Simulation summary

amorphous form of InGaZnO4, O atom (neighbours Ga at 1.86 Å (which has 4 O), Zn at 1.97 Å (3 O), In at 2.06 Å (5 O); 2.23 Å from the defect) at an O vacancy (charge 0; the missing O was bonded to 2 Ga and 1 Zn; nearest metals In at 2.1 Å, Zn at 2.1 Å, Ga at 2.2 Å, Ga at 2.9 Å and In at 3.2 Å) by r²SCAN with a full core hole (remark: such values missed their lab check; a learned potential made the glass) -> O K-edge absorption onset shift relative to the same atom without the defect 0.16 eV, O K-edge NEXAFS centroid shift referenced to the same atom without the defect -0.28 eV